Calculated properties

Crystal  Space group  Case  Method  Remark  Theoretical shear strength estimated at the r2SCAN peak-stress strain [GPa]
InP (indium monophosphide)  F-43m  ordered alloy with N on 1 of 8 P sites, charge-neutral In8P7N cell with F-43m symmetry, sheared on the (111) plane in the [11-2] direction, remaining stresses relaxed to zero  HSE06 on r2SCAN geometries  not checked against measurements; earlier instabilities weren't tested  4.68